Calculated properties

Crystal, System, Theory, Remark, Maximum coverage before sites run out or added molecules gain over 0.5 eV less than the first [molecules per nm²]
amorphous SiO₂ surface bearing 4.1 OH groups per nm², "inhibitor layer of CF3COOH (bound by CF3COOH + OH* → C2O2F3* + H2O), 1.45 nm² surface unit cell", HSE06-D3(BJ)//r2SCAN+rVV10, r2SCAN+rVV10 missed its lab check on layers' densities and losses; one patch of a glass that a learned potential made; the slab has a lower form, 3.4